{"formula": "orthorhombic Ag₃Sn", "case": "Zn in dilute solid solution", "xc": "DFT-r2SCAN", "enthalpy of solution of Zn substituting for Ag [eV]": 0.18, "heat of solution of zinc on the silver sublattice at the solubility limit [eV]": 0.29, "change in supercell volume on replacing one silver atom with zinc [Å^3]": -1.7, "Zn_Ag–vacancy binding energy [eV]": 0.07}